First-principles data

Task: estimate the DFT-r2SCAN result for Ru diffusion in bulk fcc Rh (remark: this method missed its lab check; not relaxed in its magnetic state).
Answer: Ru–V pair migration energy (Rh sites) 2.12 eV

Q: What does DFT-PBEsol give for interphase-boundary diffusion of Ru along coincidence-matched Rh(111)/Al-terminated α-Al₂O₃(0001) (3:1 supercell match, relative rotation 30°, with the strain (-2.2% and -2.2%) applied to Al₂O₃) (remark: the same calculation in r2SCAN missed its lab check; an idealized interface; not relaxed in its magnetic state; the cell's two interfaces act on each other across the thin layer)?
A: The migration energy of the substitutional ruthenium–rhodium vacancy complex along [-101] is 2.27 eV and the migration energy of the substitutional ruthenium–rhodium vacancy complex along [1-21] is 2.27 eV.